Calculated properties

Formula, Space group, System, Method, Remark, Result
α-quartz SiO2, P3221, "Al on Si's site next to B on Si's site, charge -1, spin 1/2, about C1 symmetry, nucleus: O with 1 B at 1.53 Å and 1 Al at 1.84 Å, with the most spin", PBEsol on HSE06 geometries, "HSE06, which gave the structure, may spread the hole too far", ¹⁷O A_iso -26.7 MHz; electron–nuclear dipolar coupling constant T for ¹⁷O (A∥ = A_iso + 2T) -100 MHz; ¹⁷O NQCC -9.76 MHz; site spin magnetisation (Voronoi-cell integration) 0.666 electrons
Sn at the Σ9 (114)[1-10] symmetric tilt grain boundary in bcc Mo, -, 1.19 solute atoms per nm², RPBE, the same calculation in r2SCAN missed its lab check, "impurity segregation energy at its preferred segregation site, relative to its preferred site in bulk molybdenum (negative if bound) -1.23 eV"
β-Si3N4, -, "vacancy on the N sublattice complexed with a B substitutional on Si, charge -1, spin 1/2, on the N site with 3 Si at a mean 1.73 Å, about Cs symmetry, nucleus: N with 3 Si at 1.71 to 1.78 Å, 1.78 Å from the atom with the most spin", r²SCAN on HSE06 geometries, this charge is never the stable one; in a test radical the isotropic part was over 25% off the all-electron value, isotropic part of the nitrogen-14 hyperfine tensor 16.5 MHz; dipolar hyperfine coupling T of ¹⁴N (A∥ = A_iso + 2T) 0.96 MHz
gaseous GaMe(OSiH3), -, name: methyl(siloxo)gallium, B2GP-PLYP-D3(BJ)//ωB97X-D3(BJ), not checked against measurements, vertical IP 7.80 eV; AIE 6.58 eV; vertical electron affinity 1.19 eV; electron affinity (adiabatic) 1.65 eV; E(neutral) − E(anion) at the anion's equilibrium geometry 2.01 eV
Al(acac)I adsorbed on Al/Sc-terminated Al3Sc(111), -, acac: acetylacetonate, rev-vdW-DF2, "this method missed its lab check; some starts fell apart, so it may be short-lived", "energy of formation from Al(s), CH4(g), H2O(g), HI(g) and H2(g) 0.97 eV"
InP, -, "vacancy on the In sublattice complexed with a Ti substitutional on In, in the energetically most favorable arrangement on its migration route", r2SCAN meta-GGA, this method missed its lab check, "min eig(Pij), elastic dipole tensor, q = -2, EF − E_VBM = 0 (positive for expansion) -11.4 eV; median eigenvalue of Pij for q = -2 and EF = Ev (positive = lattice expansion) -10.9 eV; maximum eigenvalue of the elastic dipole tensor Pij for q = -2 and EF = E_VBM (positive = expansive) -10.5 eV"
hydroxylated α-Al2O3(0001) (15.3 bridging OH/nm²), -, "F atom (in F5Mo; bonded to Mo; accepting an H bond from O; one of 4 alike) of the adsorbed product of the step O-H* + MoF6 → O-MoF5* + HF, 0.73 nm⁻² coverage", PBEsol ΔSCF on r²SCAN+rVV10 geometries, "not checked against measurements; the product may have lower forms; less sure, as electrons probably drifted into a level that the hole pulls down", F 1s core-level shift with respect to Mo-bound F in gaseous MoF6 -3.28 eV
amorphous form of In2O3, -, metal with a share of the trapped electrons at interstitial H (charge -1; with two electrons trapped on metals), LAK ΔSCF on r²SCAN geometries, not checked against measurements; a learned potential made the glass; most sites may ionize in a larger cell; some sites aren't minima in HSE06; most sites include a lasting rearrangement of the glass; most sites are probably less stable than at charge +1, "In 3d XPS BE shift variability between sites where the probed atom is In (1 SD, n = 29) 0.22 eV"
a-HfO2 (6.7 OH/nm²), -, "surface Hf atom (bonded to 6 O, and to F of the adsorbate; 3.1 Å below the adsorbate-free surface's top heavy atom) beside intact adsorbed SiF4, 0.84 nm⁻² coverage", r²SCAN ΔSCF on r²SCAN+rVV10 geometries, "its lab check passed, but had no case like this; one small patch, and a learned potential made the glass; its calibration, in a metal, may not carry over; less sure for a transition metal in a compound", Hf 4f7/2 XPS peak position on a binding-energy scale zeroed at the adsorbate-free surface's vacuum level and calibrated with one measured line 21.25 eV
bilayer of a-ZrO2 on top of a-Al2O3, -, O atom (bonded to 4 Al at 1.81 to 2.03 Å; 1.6 Å into the amorphous Al2O3 from the interface) in a stack, HSE06 ΔSCF, atoms' shifts narrowly missed their lab check; one small model of the interface; includes this model's interface dipole, EB − ⟨EB⟩ for O 1s (average taken inside the amorphous ZrO2) 0.98 eV
perovskite-phase SrTiO3 with Hf occupying 1 of the Ti sites in 4 formula units, -, "(110) epitaxial film at a biaxial misfit strain of -2%, P1 phase, pseudocubic axes chosen so that a ≤ b", PBEsol on r²SCAN+rVV10 geometries, not checked against measurements; for one orientation of the dopants, average Born effective charge of Ti along the a axis 6.51 e; ⟨Z*bb⟩ of Ti 6.55 e; average Born effective charge of Ti along the c axis 6.92 e; average Born effective charge of O along the a axis -3.01 e; ⟨Z*bb⟩ of O -3.02 e; average Born effective charge of O along the c axis -3.12 e
amorphous oxide with a metal composition of In:Ga:Zn = 2:1:1, -, "O atom (bonded to 1 In and 2 Ga at 1.84 to 2.19 Å), pristine, quenched model 6", LAK on r²SCAN geometries, such values missed their lab check; a learned potential made the glass, ¹⁷O QCC (C_Q) 4.79 MHz
ordered Hf0.5Zr0.5O2, "Pc, monoclinic", "vacancy on the O sublattice, polar orthorhombic phase, Hf and Zr in alternate (001) planes, charge -2, on the O site with 2 Hf at 2.13 to 2.25 Å and 2 Zr at 2.13 to 2.26 Å, atom: Hf with 6 O at 2.06 to 2.25 Å, 2.1 Å from the defect", r2SCAN meta-GGA, the vacancy's electrons may be shared out unevenly, Hf Bader charge q (ground state) 2.03 e; shift in the QTAIM atomic charge of Hf from its value in the defect-free crystal -0.63 e
free pair of neutral iodine and barium atoms, -, "energy: CM frame, scattering: classical, potential: repulsive part, state: lowest found", scalar-relativistic Hartree-Fock, not checked against measurements, transport cross section at 100 eV 6.99 Å²; transport cross section at 300 eV 4.17 Å²; transport cross section at 1000 eV 2.23 Å²; transport cross section at 3000 eV 1.16 Å²
"HfCp(NMe2)3 adsorbed on AlN(0001), with NH2 on three in four of the top Al atoms and NH3 on the rest", -, "undissociated, 1.00 molecules/nm²", ωB97M-V//r²SCAN+rVV10, not checked against measurements; the slab has an unscreened polarization field, adsorption energy E_ads (negative = exothermic) -0.91 eV
gas-phase reaction InMe3(PH3) → InMe3 + PH3, -, -, r²SCAN-D4//PBE0-D3(BJ), this method missed its lab check, reaction enthalpy for bond cleavage at 298 K 31.6 kJ/mol
NiAl, Pm-3m, "Mn migration by the vacancy mechanism, on Ni's site, paired with a vacancy of Ni", r2SCAN meta-GGA, not checked against measurements, solute–vacancy binding energy (positive = attractive) 0.09 eV
ZnS, F-43m, "twin lamella three spacings thick on (111), both faces together", r2SCAN meta-GGA, -, "normal displacement across the fault (positive for expansion) 0.018 Å; electron potential-energy step across the fault, towards the cation face 0.021 eV"
gaseous InH2(PH3), -, name: dihydrido(phosphine)indium, ωB97M-V without VV10//ωB97X-D3(BJ), -, dipole moment 3.52 D
"the aqueous conversion of [Co(HO2)3(H2O)3]⁻ (octahedral, quartet, ligand bound by 3 O, protonated at O ×3) to [Co(HO2)3(H2O)]⁻ (tetrahedral, quartet, ligand bound by 3 O, protonated at O ×3)", -, "balanced by liquid water; ligand, in any protonation state: peroxide", PBE0-D3(BJ)/SMD//B3LYP-D4 with no outer waters, not checked against measurements, standard Gibbs free energy change at 25 °C -23.1 kJ/mol
gas-phase dissociative electron attachment e⁻ + nOctSH → CH3CH2CH2CH2CH2CH2CH2 + CH2SH⁻, -, parent molecule: 1-octanethiol, PBE0-D3(BJ)//ωB97X-D3(BJ), not checked against measurements, thermodynamic threshold (T = 0 K) 2.94 eV
gas-phase reaction Ti(OMe)4(SMe2) → Ti(OMe)4 + Me2S, -, -, CCSD(T)//PBE0-D3(BJ), not checked against measurements, reaction enthalpy for bond cleavage at 298 K 37.6 kJ/mol
rutile MgF2, P42/mnm, As on Mg's site, r2SCAN meta-GGA, -, "number of singly occupied orbitals in the +1 charge state 0.0; number of singly occupied orbitals in the 0 charge state 1; number of singly occupied orbitals in the -1 charge state 0.0; number of singly occupied orbitals in the -2 charge state 1; number of singly occupied orbitals in the -3 charge state 0.0; As site-projected magnetic moment inside the PAW augmentation sphere, defect charge 0 0.48 Bohr magnetons"
Si, -, "Zn substitutional complexed with an As substitutional, charge 0, spin 1/2, about Cs symmetry, nucleus: Si with 1 Zn at 2.34 Å and 3 Si at 2.34 Å, 3.96 Å from the atom with the most spin", HSE06 hybrid DFT, "rough, as it's sensitive to the k-mesh; the isotropic part lacks core polarization", ²⁹Si isotropic hyperfine coupling constant 11.0 MHz; anisotropic HF interaction constant b for ²⁹Si (defined by A∥ = a + 2b) -1.06 MHz